DFT results

According to PBEsol, In4GaAs5 (R3m) has a shear modulus (VRH average) of 27.91 GPa, a Young's modulus (Voigt–Reuss–Hill average) of 72.04 GPa, an elastic stiffness constant C11 of 98.87 GPa, an elastic stiffness constant C12 of 38.81 GPa, an elastic stiffness constant C13 of 32.88 GPa and an elastic stiffness constant C33 of 109.4 GPa.

At the PBEsol level, ordered Mg0.5Zn0.5Sn2O5 (Amm2) shows a shear modulus (VRH average) of 56.74 GPa, a Young's modulus (Voigt–Reuss–Hill average) of 150.7 GPa and a VRH Poisson's ratio of 0.328.

According to PBEsol, ordered CdS0.5Te0.5 (P3m1) (remark: doubtful) has a shear modulus (VRH average) of 12.76 GPa, a Young's modulus (Voigt–Reuss–Hill average) of 35.17 GPa, an elastic stiffness constant C11 of 64.99 GPa, an elastic stiffness constant C12 of 42.49 GPa, an elastic stiffness constant C13 of 34.75 GPa and an elastic stiffness constant C33 of 78.86 GPa.

At the GFN1-xTB (tight binding) level, ordered W0.5Mo0.5SeS (P3m1) shows a shear modulus (VRH average) of 31.32 GPa, a Young's modulus (Voigt–Reuss–Hill average) of 79.09 GPa, an enthalpy of mixing ΔH_mix from the P-6m2 end members WMoSe4 and WMoS4 of -10.44 meV per atom and a VRH Poisson's ratio of 0.263.

At the PBE level, Li2AgNaSe2 (P-4m2) shows a shear modulus (VRH average) of 13.86 GPa, a Young's modulus (Voigt–Reuss–Hill average) of 36.84 GPa and an enthalpy of mixing ΔH_mix from the F-43m end members NaLiSe and AgLiSe of 7.870 meV per atom.

At the PBE level, AlGaNAs (P222_1) shows a shear modulus (VRH average) of 47.15 GPa, a Young's modulus (Voigt–Reuss–Hill average) of 121.9 GPa, a VRH Poisson's ratio of 0.292, a Vickers hardness predicted by an empirical model of 7.120 GPa, a vL (polycrystal) of 5.874 km s⁻¹ and a transverse wave speed cT in a polycrystalline solid of 3.182 km s⁻¹.

According to MACE-MPA-0 (machine-learned potential), NiCoGeSi (Pmc2_1) has a shear modulus (VRH average) of 65.93 GPa, a Young's modulus (Voigt–Reuss–Hill average) of 173.8 GPa, a VRH Poisson's ratio of 0.318, a vL (polycrystal) of 5.870 km s⁻¹, a transverse wave speed cT in a polycrystalline solid of 3.035 km s⁻¹ and an elastic Debye temperature θD of 434.0 K.

According to PET-MAD-S 1.6 (machine-learned potential), Sn7Ge3Si2 (P3m1) has a shear modulus (VRH average) of 24.92 GPa, a Young's modulus (Voigt–Reuss–Hill average) of 63.99 GPa, an elastic stiffness constant C11 of 85.20 GPa, an elastic stiffness constant C12 of 32.02 GPa, an elastic stiffness constant C13 of 28.73 GPa and an elastic stiffness constant C33 of 94.72 GPa.

According to MACE-MPA-0+D3(BJ) (machine-learned potential), ordered As2S1.5Se1.5 (Cm) has a shear modulus (VRH average) of 11.04 GPa, a Young's modulus (Voigt–Reuss–Hill average) of 28.74 GPa and a VRH Poisson's ratio of 0.301.

According to MACE-MPA-0 (machine-learned potential), ordered NaMgSb0.5P0.5 (Cm) has a shear modulus (VRH average) of 12.12 GPa, a Young's modulus (Voigt–Reuss–Hill average) of 31.60 GPa, a maximum zone-centre vibrational frequency of the computational cell of 364.7 cm⁻¹, an enthalpy of mixing ΔH_mix from the P63mc end members NaMgP and NaMgSb of 21.44 meV per atom, a VRH Poisson's ratio of 0.304 and a vL (polycrystal) of 4.285 km s⁻¹.

At the SevenNet-0 (machine-learned potential) level, ordered ScAl0.5Ga0.5O3 (Cm) shows a shear modulus (VRH average) of 65.22 GPa, a Young's modulus (Voigt–Reuss–Hill average) of 170.1 GPa, a maximum zone-centre vibrational frequency of the computational cell of 719.2 cm⁻¹, an enthalpy of mixing ΔH_mix from the C2/m end members ScAlO3 and ScGaO3 of 3.521 meV per atom, a VRH Poisson's ratio of 0.304 and a vL (polycrystal) of 7.655 km s⁻¹.

According to MACE-MPA-0 (machine-learned potential), LuAlGa2O6 (Cm) (remark: doubtful) has a shear modulus (VRH average) of 72.53 GPa, a Young's modulus (Voigt–Reuss–Hill average) of 184.9 GPa, a maximum zone-centre vibrational frequency of the computational cell of 736.2 cm⁻¹, a VRH Poisson's ratio of 0.275, a vL (polycrystal) of 6.145 km s⁻¹ and a transverse wave speed cT in a polycrystalline solid of 3.424 km s⁻¹.

According to PET-MAD-S 1.6 (machine-learned potential), ordered Cs0.25Rb0.75BaI3 (Pm) has a shear modulus (VRH average) of 5.97 GPa, a Young's modulus (Voigt–Reuss–Hill average) of 15.44 GPa, a maximum zone-centre vibrational frequency of the computational cell of 125.5 cm⁻¹, an enthalpy of mixing ΔH_mix from the Pnma end members CsBaI3 and RbBaI3 of 0.329 meV per atom, a VRH Poisson's ratio of 0.293 and a vL (polycrystal) of 2.188 km s⁻¹.

At the r2SCAN level, ordered In0.5Al0.5P0.75As0.25 (Cmm2) shows a shear modulus (VRH average) of 40.19 GPa, a Young's modulus (Voigt–Reuss–Hill average) of 102.5 GPa, a VRH Poisson's ratio of 0.275, a Vickers hardness predicted by an empirical model of 6.069 GPa, a vL (polycrystal) of 5.704 km s⁻¹ and a transverse wave speed cT in a polycrystalline solid of 3.179 km s⁻¹.

According to PBE, ZnSnPAs (Cc) has a shear modulus (VRH average) of 34.79 GPa, a Young's modulus (Voigt–Reuss–Hill average) of 87.31 GPa, a VRH Poisson's ratio of 0.255, a vL (polycrystal) of 4.653 km s⁻¹ and a transverse wave speed cT in a polycrystalline solid of 2.669 km s⁻¹.

At the PET-MAD-S 1.6 (machine-learned potential) level, ordered Al0.75Ga0.25F3 (Im-3m) shows a shear modulus (VRH average) of 74.32 GPa, a Young's modulus (Voigt–Reuss–Hill average) of 187.1 GPa, a maximum zone-centre vibrational frequency of the computational cell of 720.4 cm⁻¹, an enthalpy of mixing ΔH_mix from the Pm-3m end members AlF3 and GaF3 of 6.049 meV per atom, a VRH Poisson's ratio of 0.259 and a vL (polycrystal) of 8.374 km s⁻¹.

According to GFN1-xTB (tight binding), In3P2As (I-4m2) has a shear modulus (VRH average) of 20.71 GPa, a Young's modulus (Voigt–Reuss–Hill average) of 55.96 GPa, an elastic stiffness constant C11 of 95.44 GPa, an elastic stiffness constant C12 of 39.17 GPa, an elastic stiffness constant C13 of 52.99 GPa and an elastic stiffness constant C33 of 82.20 GPa.

At the PET-MAD-S 1.6 (machine-learned potential) level, HfSiC2 (R3m) shows a shear modulus (VRH average) of 62.60 GPa, a Young's modulus (Voigt–Reuss–Hill average) of 165.9 GPa, an elastic stiffness constant C11 of 277.7 GPa, an elastic stiffness constant C12 of 84.11 GPa, an elastic stiffness constant C13 of 92.21 GPa and an elastic stiffness constant C33 of 334.8 GPa.

According to PET-MAD-S 1.6 (machine-learned potential), AlInCu (Fmmm) has a shear modulus (VRH average) of 23.88 GPa and a Young's modulus (Voigt–Reuss–Hill average) of 65.76 GPa.

At the SevenNet-l3i5+D3(BJ) (machine-learned potential) level, YTaBr8 (P2) shows a shear modulus (VRH average) of 5.42 GPa, a Young's modulus (Voigt–Reuss–Hill average) of 14.17 GPa, a maximum zone-centre vibrational frequency of the computational cell of 257.6 cm⁻¹ and a VRH Poisson's ratio of 0.307.

At the PET-OMat-S (machine-learned potential) level, Ga2AlIn3N6 (P31m) shows a shear modulus (VRH average) of 76.95 GPa, a Young's modulus (Voigt–Reuss–Hill average) of 194.8 GPa, a maximum zone-centre vibrational frequency of the computational cell of 675.8 cm⁻¹ and an enthalpy of mixing ΔH_mix from the P3m1 end members InGaN2 and InAlN2 of -1.172 meV per atom.

According to LDA, CoOsSb4 (P2/m) has a shear modulus (VRH average) of 87.55 GPa and a Young's modulus (Voigt–Reuss–Hill average) of 215.5 GPa.

At the MACE-MPA-0 (machine-learned potential) level, ordered Zr2.5Ti0.5VC2N2 (P2/m) shows a shear modulus (VRH average) of 151.4 GPa, a Young's modulus (Voigt–Reuss–Hill average) of 381.3 GPa, a maximum zone-centre vibrational frequency of the computational cell of 628.1 cm⁻¹ and an enthalpy of mixing ΔH_mix from the R-3m end members Ti3VC2N2 and Zr3VC2N2 of 27.27 meV per atom.

According to PET-OMat-S (machine-learned potential), ordered Ga0.8Al0.2Sb (Imm2) has a shear modulus (VRH average) of 29.66 GPa, a Young's modulus (Voigt–Reuss–Hill average) of 73.38 GPa, a VRH Poisson's ratio of 0.237, a Vickers hardness predicted by an empirical model of 4.479 GPa, a vL (polycrystal) of 4.127 km s⁻¹ and a transverse wave speed cT in a polycrystalline solid of 2.423 km s⁻¹.